Pt4GeSi (P4/mmm) | WC | electronic density of states near the Fermi level (within about 0.2 eV) 0.269 states/eV per atom
Al<sub>2</sub>FeSi (P6<sub>3</sub>/mmc) | PBEsol+SOC | electronic density of states near the Fermi level (within about 0.2 eV) 0.359 states/eV per atom
TiCuAl5 (P4/mmm) | SCAN | electronic density of states near the Fermi level (within about 0.2 eV) 0.557 states/eV per atom
CuHfP (P-6m2) | WC | electronic density of states near the Fermi level (within about 0.2 eV) 0.098 states/eV per atom
InZrHf (I4mm) | N12 | electronic density of states near the Fermi level (within about 0.2 eV) 0.979 states/eV per atom | mean carrier speed at the Fermi energy 3.652 10⁵ m/s
NbRuIrCu (Pmmm) | GGA-PBEsol | electronic density of states near the Fermi level (within about 0.2 eV) 0.897 states/eV per atom | mean carrier speed at the Fermi energy 2.938 10⁵ m/s
AlSb (P63/mmc), +1% biaxial strain in the (0001) plane | rMS-RPBEl | electronic density of states near the Fermi level (within about 0.2 eV) 0.357 states/eV per atom | mean carrier speed at the Fermi energy 8.429 10⁵ m/s | average in-plane stress (σ<sub>xx</sub> + σ<sub>yy</sub>)/2 (tensile > 0) 0.604 GPa
T′-phase lanthanum cuprate, +1% biaxial strain parallel to (001) | r²SCAN | electronic density of states near the Fermi level (within about 0.2 eV) 0.111 states/eV per atom | E(ε) − E(0) 2.894 meV per atom | average in-plane stress (σ<sub>xx</sub> + σ<sub>yy</sub>)/2 (tensile > 0) 3.183 GPa
cobalt monoboride (Cmcm), +2.25% shear deformation between [010] and [100] | LDA | electronic density of states near the Fermi level (within about 0.2 eV) 0.353 states/eV per atom | mean carrier speed at the Fermi energy 3.207 10⁵ m/s
TlNiSc<sub>2</sub> (P4/mmm) | GGA-PBEsol | electronic density of states near the Fermi level (within about 0.2 eV) 0.624 states/eV per atom | mean carrier speed at the Fermi energy 4.541 10⁵ m/s | G<sub>Hill</sub> 43.11 GPa | VRH Young's modulus 111.8 GPa | C11 158.8 GPa | C12 50.04 GPa
SnVO<sub>2</sub> (R-3m) | HISS | electronic density of states near the Fermi level (within about 0.2 eV) 0.097 states/eV per atom | spin polarisation near the Fermi level 2.85 % | maximum atom-resolved spin moment 1.702 μB
Cu<sub>2</sub>IrTa (I4/mmm) | PBEsol+SOC | electronic density of states near the Fermi level (within about 0.2 eV) 0.499 states/eV per atom | mean carrier speed at the Fermi energy 4.568 10⁵ m/s
TaRuGe (P-6m2) | PBEsol+SOC | electronic density of states near the Fermi level (within about 0.2 eV) 0.511 states/eV per atom | mean carrier speed at the Fermi energy 5.642 10⁵ m/s
Ti4GaSn (P-6m2), -3% biaxial strain in the (11-20) plane | r²SCAN | electronic density of states near the Fermi level (within about 0.2 eV) 0.887 states/eV per atom | E(ε) − E(0) 25.16 meV per atom | average in-plane stress (σ<sub>xx</sub> + σ<sub>yy</sub>)/2 (tensile > 0) -8.407 GPa
beta-tin, uniaxially strained by -2.4% along [100] | HSE | electronic density of states near the Fermi level (within about 0.2 eV) 0.400 states/eV per atom | mean carrier speed at the Fermi energy 14.71 10⁵ m/s | applied uniaxial stress (σ > 0 for tension) -1.493 GPa
Ag3CuNi2Sn2 (Amm2) | HSEsol | electronic density of states near the Fermi level (within about 0.2 eV) 0.334 states/eV per atom
AuIr<sub>2</sub>Ca<sub>3</sub> (P4/mmm) | rMS-RPBEl (remark: doubtful) | electronic density of states near the Fermi level (within about 0.2 eV) 0.340 states/eV per atom
WMo<sub>2</sub>B<sub>2</sub> (P4/mbm) | PBEsol+SOC | electronic density of states near the Fermi level (within about 0.2 eV) 0.483 states/eV per atom
TiZrTe<sub>4</sub> (P2/m), -1.2% biaxial strain parallel to (100) | LDA+SOC (remark: doubtful) | electronic density of states near the Fermi level (within about 0.2 eV) 0.423 states/eV per atom
InPd<sub>2</sub>Ti (Fm-3m) | BEEF-vdW | electronic density of states near the Fermi level (within about 0.2 eV) 0.909 states/eV per atom | mean carrier speed at the Fermi energy 2.833 10⁵ m/s | G<sub>Hill</sub> 30.79 GPa | VRH Young's modulus 85.69 GPa | C11 145.0 GPa | C12 125.0 GPa
IrRuY (Imma), +1.5% biaxial strain parallel to (001) | GGA-PBEsol | electronic density of states near the Fermi level (within about 0.2 eV) 0.979 states/eV per atom | E(ε) − E(0) 5.354 meV per atom | average in-plane stress (σ<sub>xx</sub> + σ<sub>yy</sub>)/2 (tensile > 0) 3.303 GPa
ditungsten nitride (P6<sub>3</sub>/mmc), -0.8% biaxial strain parallel to (0001) | r²SCAN | electronic density of states near the Fermi level (within about 0.2 eV) 0.537 states/eV per atom | E(ε) − E(0) 3.675 meV per atom | average in-plane stress (σ<sub>xx</sub> + σ<sub>yy</sub>)/2 (tensile > 0) -6.274 GPa
Sn2GeSi (Pmm2) | GGA-PBEsol | electronic density of states near the Fermi level (within about 0.2 eV) 0.070 states/eV per atom | G<sub>Hill</sub> 31.26 GPa | VRH Young's modulus 78.99 GPa | Poisson's ratio (Hill) 0.263 | calculated Vickers hardness (empirical relation) 4.720 GPa | isotropic aggregate V<sub>P</sub> 4.380 km s⁻¹
palladium monogermanide (R-3m) | r2SCAN+SOC | electronic density of states near the Fermi level (within about 0.2 eV) 0.395 states/eV per atom | mean carrier speed at the Fermi energy 9.202 10⁵ m/s